Calculated properties

1. Ni, Zn–vacancy pair, in the lowest form on its migration path: RPBE local magnetic moment on the solute atom -0.1 Bohr magnetons, change in total magnetic moment due to the defect -2.2 Bohr magnetons
2. TiCp adsorbed on Si/Ti-terminated Ti5Si3(0001): rev-vdW-DF2 q_Bader(ads) 0.72 e, work function shift on adsorption at 1 adsorbate per 1.44 nm² -0.24 eV, maximum harmonic vibrational wavenumber of the adsorbate 3154 cm⁻¹
3. aqueous cleavage of the Ge-Ge bond of Ge(OH)3-GeH3 (a cluster model of germanium) by acid hydrolysis with H3O⁺, 3 further explicit waters, etchant at 1 mol/L, an alternative to the lowest path found, direct path with no adduct: PBE0-D3(BJ)/SMD//B3LYP-D4 (remark: this method missed its lab check; probably too high, as the hydronium must stay beside the bond; ωB97M-V's barriers for Ge and SiGe are far above those from measured etch rates) effective activation Gibbs energy at 25 °C (maximum rise above the lowest preceding minimum, reactants included) 200.7 kJ/mol
4. hydrolytic cleavage of the silicon–oxygen bond of the SiO2 model compound SiF3-OSiH3 by H3O⁺ in aqueous acid, 6 further explicit waters, etchant at 1 mol/L, associative path: ωB97M-V/C-PCM//B3LYP-D4 (remark: this method missed its lab check; in ωB97M-V/SMD it lies below a neighboring minimum, so is no barrier from that side; probably too high, as the hydronium must stay beside the bond) free energy of the hydrogen-transfer transition state TS2 with respect to the isolated reactants at 25 °C 46.1 kJ/mol